DFT results

SrIrCuZn (No. 160) by PBEsol+U -> D(E) averaged from about 0.2 eV below to about 0.2 eV above E_F 0.446 states/eV per atom, mean carrier speed at the Fermi energy 4.788 10⁵ m/s